Compound, Symmetry, System, Functional, Remark, Result
monoclinic TiTa3C3Si, Cm, "neutral H in an interstitial position, supercell of 24 atoms", LDA, -, density of states within about 0.4 eV of the Fermi level 0.330 states/eV per atom
orthorhombic Ti2Zr4BSb2, Amm2, -, r2SCAN, -, density of states within about 0.4 eV of the Fermi level 0.463 states/eV per atom; energy of mixing from Ti6BSb2 and Zr6BSb2 in the P-62m structure -25.37 meV/atom
L12 FePd3, Pm-3m, "Si substituting for Pd, 1 in 24", r2SCAN, "doubtful: the average over energy may be far from the value at the Fermi level itself, and can even change the other way", density of states within about 0.4 eV of the Fermi level 0.749 states/eV per atom; spin polarisation near the Fermi level -55.78 %
tetragonal Nb2VC2 (niobium vanadium carbide), P4/mbm, -, PBEsol, -, density of states within about 0.4 eV of the Fermi level 0.462 states/eV per atom; shear modulus (Hill average) 170.7 GPa; Young's modulus (Hill average) 428.8 GPa; elastic constant C11 510.8 GPa; elastic constant C12 175.0 GPa; elastic constant C13 188.4 GPa
corundum-type titanium sesquioxide, -, -, GFN1-xTB (tight binding), -, density of states within about 0.4 eV of the Fermi level 1.885 states/eV per atom
rhombohedral SnGe3Si10, R3m, "Sb dopant on a Ge site (site 2 of 3), 1 in every 9 substituted", GFN1-xTB (tight binding), -, density of states within about 0.4 eV of the Fermi level 0.169 states/eV per atom
alpha-diplatinum silicide, -, "Zn dopant on a Pt site, x_Zn = 6.25%", r2SCAN, -, density of states within about 0.4 eV of the Fermi level 0.301 states/eV per atom
orthorhombic VPtGa intermetallic, Cmcm, "W dopant on a vanadium site, 1 in every 8 substituted", PBEsol, -, density of states within about 0.4 eV of the Fermi level 0.862 states/eV per atom; spin polarisation near the Fermi level 5.43 %; net spin moment of the cell 0.629 μB; largest spin moment on one atom 1.433 μB
rhombohedral V3CrSnTe8 (vanadium chromium tin telluride), R3m, -, PBEsol, -, density of states within about 0.4 eV of the Fermi level 0.517 states/eV per atom; spin polarisation near the Fermi level 38.60 %; largest spin moment on one atom 3.019 μB
tetragonal Ru5NiAl6 intermetallic, P4/mmm, -, AM05, -, density of states within about 0.4 eV of the Fermi level 0.650 states/eV per atom
triclinic Pt6Cu8SnPb intermetallic, P-1, -, vdW-DF-cx, -, density of states within about 0.4 eV of the Fermi level 0.344 states/eV per atom
trigonal CoCu3Al6 intermetallic, P3m1, -, r²SCAN+rVV10, -, density of states within about 0.4 eV of the Fermi level 0.186 states/eV per atom
trigonal Zr2Ni12Si7 (zirconium nickel silicide), P-3, -, HSEsol, -, density of states within about 0.4 eV of the Fermi level 0.340 states/eV per atom
ZrCu2Ga, P63/mmc, -, r2SCAN, -, density of states within about 0.4 eV of the Fermi level 0.408 states/eV per atom
orthorhombic Hf3Co3Ga intermetallic, Cmcm, "neutral Co vacancy (9-fold site), supercell of 42 atoms", HSE06, -, density of states within about 0.4 eV of the Fermi level 0.535 states/eV per atom
Ti7C2N5, R-3m, "O substituting for N (site 2 of 3), 6.67% O", HSE06, -, density of states within about 0.4 eV of the Fermi level 0.242 states/eV per atom
Pt5PbSi, P4/mmm, "As substituting for Si, 1 in 4", r2SCAN, -, density of states within about 0.4 eV of the Fermi level 0.232 states/eV per atom
monoclinic Sn2Ge3 (tin germanide), C2/m, "P dopant on a Ge site (site 2 of 3), 1 in every 18 substituted", HSE06, -, density of states within about 0.4 eV of the Fermi level 0.132 states/eV per atom
rhombohedral La2Pt6PdB (lanthanum platinum palladium boride), R-3m, -, rev-vdW-DF2, -, density of states within about 0.4 eV of the Fermi level 0.548 states/eV per atom
cubic SnNi4GeS8, F-43m, -, r²SCAN+rVV10, -, density of states within about 0.4 eV of the Fermi level 0.711 states/eV per atom; energy of mixing from Ni2GeS4 and Ni2SnS4 in the Fd-3m structure 6.597 meV/atom
hexagonal CeGa2 intermetallic, P6/mmm, "neutral Ga vacancy, supercell of 24 atoms", HISS, "doubtful: the cells may be in different spin or electronic states, so their differences needn't come from the stated change", density of states within about 0.4 eV of the Fermi level 0.464 states/eV per atom; spin polarisation near the Fermi level -1.93 %; net spin moment of the cell 8.985 μB; largest spin moment on one atom 1.025 μB
CaLa2Ir, R3m, "Sr substituting for La (site 1 of 2), 1 in 14", r2SCAN, -, density of states within about 0.4 eV of the Fermi level 0.929 states/eV per atom
α-tantalum hemicarbide, P-3m1, "Lu dopant on a Ta site, 1 in every 18 substituted", HSE12s, -, density of states within about 0.4 eV of the Fermi level 0.223 states/eV per atom
monoclinic Hf5TiN5 (hafnium titanium nitride), C2/m, "neutral N vacancy (site 3 of 3), supercell of 33 atoms", HSE06, -, density of states within about 0.4 eV of the Fermi level 0.337 states/eV per atom
rock-salt niobium monocarbide, -, "Ba dopant on a Nb site, 1 in every 16 substituted", LDA, -, density of states within about 0.4 eV of the Fermi level 0.376 states/eV per atom
Pt3Cu, C2/m, -, HSEsol, -, density of states within about 0.4 eV of the Fermi level 0.714 states/eV per atom
Sc4RuInGa2, R-3m, -, SCAN+rVV10, -, density of states within about 0.4 eV of the Fermi level 0.418 states/eV per atom
La8P3NS3, R-3m, "Cl substituting for S, 1 in 6", r²SCAN+SOC, -, density of states within about 0.4 eV of the Fermi level 0.601 states/eV per atom
tetragonal HfTiCu2Ge4 (hafnium titanium copper germanide), P4mm, "neutral Cu on the Ti site, supercell of 32 atoms", optPBE-vdW, -, density of states within about 0.4 eV of the Fermi level 0.387 states/eV per atom
tetragonal Sr2YAg2 intermetallic, P4/mbm, -, HSE06, -, density of states within about 0.4 eV of the Fermi level 0.691 states/eV per atom
monoclinic Y4SbBi3, P2/c, -, HSE12s, doubtful, density of states within about 0.4 eV of the Fermi level 0.094 states/eV per atom
orthorhombic W3NbS2Se6, Imm2, "neutral Se on the W site (next to 4 S and 2 Se), supercell of 24 atoms", r2SCAN, -, density of states within about 0.4 eV of the Fermi level 0.202 states/eV per atom